Calculated properties

At the r²SCAN+rVV10 level, a free-standing (100) film of 2 cation layers cut from body-centred tetragonal (P42/mnm) ZnO (indexed on a 5.5 × 5.5 × 3.3 Å cell, bare) (remark: not checked against measurements) shows an effective coordination number in cation layer 1 from the surface, averaged over both faces of 3.2.
According to r²SCAN+rVV10, a free-standing (-101) slab of monoclinic (P21/c) HfO2 with 8 cation layers (each surface carrying 1 added HCl per 35 Å²) (remark: not checked against measurements) has an effective coordination number in cation layer 1 from the surface, averaged over both faces of 5.7, an effective coordination number in cation layer 2 from the surface, averaged over both faces of 6.7, an effective coordination number in cation layer 3 from the surface, averaged over both faces of 6.7 and an effective coordination number in cation layer 4 from the surface, averaged over both faces of 6.8.
According to r²SCAN+rVV10, an isolated slab of 7 cation layers cleaved from bulk rutile TiO2 (P42/mnm) along the (001) plane (clean slab) (remark: not checked against measurements) has an effective coordination number in cation layer 1 from the surface, averaged over both faces of 3.9, an effective coordination number in cation layer 2 from the surface, averaged over both faces of 5.3, an effective coordination number in cation layer 3 from the surface, averaged over both faces of 5.4 and an effective coordination number in cation layer 4 from the surface, averaged over both faces of 5.3.
At the r²SCAN+rVV10 level, a freestanding ZrO2 membrane with (100) faces and 4 cation layers, derived from the tetragonal P42/nmc polymorph (hkl relative to a 3.6 Å × 3.6 Å × 5.2 Å cell, unpassivated) (remark: not checked against measurements; the film left that phase as it relaxed, and what it became depends on the search) shows an effective coordination number in cation layer 1 from the surface, averaged over both faces of 5.6 and an effective coordination number in cation layer 2 from the surface, averaged over both faces of 6.4.
According to r²SCAN+rVV10, an unsupported 6-cation-layer (001) slab cleaved from ferroelectric o-Hf0.5Zr0.5O2 (Pca21) (polar axis c, Hf and Zr in alternate planes, at +3% biaxial strain, with 1 × (OH⁻ added on the positive face and H⁺ added on the negative face) per 28 Å² cell) (remark: not checked against measurements) has an effective coordination number CN_eff for cation plane 1, starting from the surface with positive polarization charge of 5.4, an effective coordination number CN_eff for cation plane 2, starting from the surface with positive polarization charge of 6.8, an effective coordination number CN_eff for cation plane 3, starting from the surface with positive polarization charge of 6.6, an effective coordination number CN_eff for cation plane 4, starting from the surface with positive polarization charge of 6.7, an effective coordination number CN_eff for cation plane 5, starting from the surface with positive polarization charge of 6.0 and an effective coordination number CN_eff for cation plane 6, starting from the surface with positive polarization charge of 5.5.
At the r²SCAN+rVV10 level, a freestanding 3-cation-layer (100) slab cleaved from bulk C2/m β-Ga2O3 (hkl relative to a 12.2 Å × 3.0 Å × 5.8 Å cell, unpassivated) (remark: not checked against measurements) shows an effective coordination number (ECN) in cation layer 1, counting from the face with higher E_vac of 4.3, an effective coordination number (ECN) in cation layer 2, counting from the face with higher E_vac of 4.9 and an effective coordination number (ECN) in cation layer 3, counting from the face with higher E_vac of 4.5.
According to r²SCAN+rVV10, an isolated slab of 6 cation layers cleaved from bulk α-Al2O3 (corundum, R-3c) along the (11-20) plane (indices for (a, b, c) = (4.8, 4.8, 13.0) Å, 2 H2O(ads) per 36 Å² on each side) (remark: not checked against measurements) has an effective coordination number in cation layer 1 from the surface, averaged over both faces of 5.3, an effective coordination number in cation layer 2 from the surface, averaged over both faces of 5.8 and an effective coordination number in cation layer 3 from the surface, averaged over both faces of 5.8.